Calculated properties

Re1 Si4 V1 [P4/mmm] | PBEsol | mass density: 7.67 g cm⁻³ | density of states at the Fermi energy: 0.17 per eV per atom
As1 La2 Ni2 [Cmcm] | r2SCAN+rVV10 | V/N: 21.6 A^3/atom
(111)-oriented Ir1 Y1 surface [Cmcm] | r2SCAN+rVV10 | γ_surf: 1.54 J/m²
(010)-oriented Cu1 Ga1 La2 Si1 surface [Cmcm] | r2SCAN | WF: 2.46 eV
LiOs [P-6m2], (0001) surface, another cut | PBE | γ_surf: 1.75 J/m²
Ba1 Be1 Si1 [P63/mmc], compare: mixture | PBE against the same mixture | PBE energy relative to the mixture of competing phases: 134 meV per atom
10^18 cm⁻³ Li-doped ZnSe from growth at 850 °C and anion share 1 | VASP (PBEsol) | log₁₀(p/cm⁻³): 17.96 | decimal logarithm of the compensation charge density in cm⁻³: 15.04 | chemical-potential supersaturation: -0.868 eV
3-fold coordinated VO with neighboring Ti and Sc in HfO2 for Δμ(O) = −2.6 eV | HSE06 (remark: Fermi level 2 eV below the conduction edge) | formation energy: 2.00 eV
Li1 S4 Ta2 [P-3m1] | r2SCAN+rVV10 | mass density: 6.87 g cm⁻³ | energy relative to the most stable decomposition products: 29 meV per atom | cohesive energy of the solid: 5.70 eV atom⁻¹ | density of states at the Fermi energy: 0.33 per eV per atom
In1 Ni6 Te2 [Cmcm] | r2SCAN+rVV10 | net magnetic moment μ: 0.00 μB/atom
(110)-oriented B1 Pa1 Ru3 surface [Pm-3m] | r2SCAN | γ_surf: 2.66 J/m²
(10-11)-oriented Ga2 Th1 surface [P6/mmm] | PBE | WF: 3.92 eV